Compound, System, Functional, Remark, "Transition-state energy relative to that on the clean surface, both referenced to the gas phase [eV]"
RuOF4(a) → RuF4(a) + O(a) on the Ru(0001) surface with a preadsorbed fluorine density of 11.8 atoms/nm², 1.02 nm² surface supercell, r²SCAN+rVV10//rev-vdW-DF2, the same calculation in rev-vdW-DF2 missed its lab check on clean surfaces' barriers; it binds differently on the clean surface, 5.48
reaction SiHCl3* → SiHCl2* + Cl* on Si-terminated IrSi(011) (axes b < a < c) precovered with 3.8 PF3 per nm², 1.57 nm² surface supercell, RPBE//rev-vdW-DF2, "a lower path, on which other bonds change too, may exist; the clean surface's value is doubtful", 1.98
the reaction SiH3Cl* → SiH3* + Cl* on Si-terminated CoSi2(111) precovered with 0.7 iPr-dad per nm², "1.49 nm² cell, iPr-dad: 1,4-diisopropyl-1,4-diazabutadiene", rev-vdW-DF2, this method missed its lab check on clean surfaces' barriers; the clean surface's cell may differ in width; it binds differently on the clean surface, -0.05
"SiCl4(ads) → SiCl3(ads) + Cl(ads) on NiSi2(111) (Si termination, Ni precoverage 15.6 nm⁻²)", 1.15 nm² surface supercell, optB88-vdW//rev-vdW-DF2, the same calculation in rev-vdW-DF2 missed its lab check on clean surfaces' barriers; DFT didn't follow the whole path; it binds differently on the clean surface, -0.71
"reaction H2* → 2 H* on Al-precovered (17.1 nm⁻²), Al-terminated Al3Ti(110)", 1.4 nm² surface supercell, rev-vdW-DF2, this method missed its lab check on clean surfaces' barriers; DFT didn't follow the whole path; the clean surface's value is doubtful; it binds differently on the clean surface, 0.55
surface reaction NH3* → NH2* + H* on the (111) face of rhodium at an initial methylcyclopentadienyl (MeCp) coverage of 1.9 nm⁻², 1.57 nm² surface supercell, r²SCAN+rVV10//rev-vdW-DF2, the same calculation in rev-vdW-DF2 missed its lab check on clean surfaces' barriers; the slab's lower magnetic state isn't used; the clean surface's cell may differ in width, 0.25
Mo(CH2CHCH2)4* → Mo(CH2CHCH2)3* + CH2CHCH2* on NH-precovered Mo(110) (9.1 NH/nm²), 1.75 nm² surface supercell, r²SCAN+rVV10//rev-vdW-DF2, the same calculation in rev-vdW-DF2 missed its lab check on clean surfaces' barriers; the layer has a lower arrangement that the search missed; it binds differently on the clean surface, 0.90
reaction RuCl4* + H* → RuCl3* + HCl* on Ru/Si-terminated CsCl-type RuSi(110) precovered with 12.3 H per nm², 0.97 nm² surface supercell, RPBE//rev-vdW-DF2, the clean surface's value is doubtful, 1.94